Simulation summary

HfO2(-111) (monoclinic, fluorinated surface, 18.3 F/nm²), reaction Hf* + 4 F* + 2 HNMe2(g) → Hf vacancy + HfF2(NMe2)2(g) + 2 HF(g) at a top Hf atom (originally bonded to 6 F; already out on the surface, 6.3 Å from its lattice site), after surface restructuring, in a cell of 1.31 nm²
functional: rev-vdW-DF2//r²SCAN+rVV10
remark: r2SCAN+rVV10 missed its lab check on which materials etch; the surface has many rebuilt forms, and lower ones may exist; the surface is metastable, as it has a lower form
energy of the overall reaction per atom removed: 4.18 eV